Calculated properties

C interstitial at the asymmetric Σ75 (3 -4 0)/(2 -11 10) grain boundary in bcc Mo (52.2°), site ranked 118 of 140 by stability with a machine-learned interatomic potential (1 = most stable), 0.67 solute atoms/nm² by PBEsol (remark: not checked against measurements) -> segregation energy vs. lowest-energy bulk site in Mo (E_seg < 0: bound) -0.21 eV